Computed values

We ran RPBE//rev-vdW-DF2 on cyclo[CH2CH2CH2CH2CHCH] adsorbed on Si-terminated C49-TiSi2(021) (axes a < c < b) (remark: the same calculation in rev-vdW-DF2 missed its lab check) and found that its ΔE_ads (negative for stable adsorption) is -0.09 eV and its reaction energy of formation from gaseous CH₄ and gaseous H₂ is 5.93 eV. When Al(C2H5)3 adsorbed on Al/Ni-terminated NiAl(110) precovered with 3.2 C2H5 per nm² (0.94 nm² cell) is calculated with rev-vdW-DF2 (remark: this method missed its lab check on clean surfaces), the ΔE_ads (negative for stable adsorption) is -1.00 eV and the shift in adsorption energy vs. the clean surface (positive if weaker) is 0.20 eV. When NH₃ on the Si/Ti-terminated (0001) surface of Ti₅Si₃ is calculated with rev-vdW-DF2 (remark: this method missed its lab check; the program warned about an electronic state), the ΔE_ads (negative for stable adsorption) is -1.27 eV. When atomic Cl on the mixed Hf/N-terminated HfN(100) surface is calculated with RPBE//rev-vdW-DF2 (remark: the same calculation in rev-vdW-DF2 missed its lab check; the program warned about an electronic state), the ΔE_ads (negative for stable adsorption) is -4.47 eV and the reaction energy of formation from gaseous HCl and gaseous H₂ is -2.27 eV. When aniline adsorbed on a free monolayer of MoS2, with one top S in 16 missing (not dissociated, surface concentration 0.72E14 cm-2) is calculated with HSE06-D3//r2SCAN+rVV10 (remark: not checked against measurements), the binding energy to the surface (negative if bound) is -0.84 eV. When Cr(acac)3 adsorbed on hydroxylated α-Al₂O₃(0001), with 15.3 bridging OH per nm² (not dissociated, surface concentration 0.73E14 cm-2) is calculated with HSE06-D3//r2SCAN+rVV10 (remark: not checked against measurements), the binding energy to the surface (negative if bound) is -1.12 eV. We ran rev-vdW-DF2 on SiH₃N(CH₃)₂ on the Co/Si-terminated (100) surface of CoSi (remark: this method missed its lab check; some starts fell apart, so it may be short-lived) and found that its ΔE_ads (negative for stable adsorption) is -2.05 eV and its E_f (vs. CH₄(g), NH₃(g), SiH₄(g), H₂(g)) is -0.43 eV. We ran RPA@PBEsol//r2SCAN+rVV10 on acetic acid adsorbed on amorphous SiO2 with 4.1 OH per nm² (not dissociated, surface concentration 0.69E14 cm-2) (remark: the same calculation in CCSD(T)-corrected RPA+rSE missed its lab check; one small patch, and a learned potential made the glass; the surface is metastable, as it has a lower form) and found that its binding energy to the surface (negative if bound) is -0.88 eV.